{"formula": "Re3B", "sg": "Cmcm", "case": "+3% uniaxial strain parallel to [010]", "xc": "LDA", "density of electronic states g(E) within roughly 0.2 eV on either side of the Fermi level [states/eV per atom]": 0.552}